Crystal & System & Method & Remark & ²⁹Si isotropic hyperfine coupling constant [MHz] & Anisotropic ²⁹Si hyperfine constant b (A∥ = a + 2b) [MHz] \\
\hline
silicon-I & (O_i–F_i) defect complex, charge 0, spin 1/2, about Cs symmetry, nucleus: Si with 4 Si at 2.34 to 2.36 Å, 5.39 Å from the atom with the most spin, mean of 2 alike & r²SCAN on HSE06 geometries & this charge is never the stable one; the isotropic part lacks core polarization & -54.5 & -3.18 \\